Compound, Space group, System, Theory, Work function [eV]
Ti2Au2C(10-11) slab, "R-3m, #166", 5.2 Å film, DFT (PBEsol), 3.95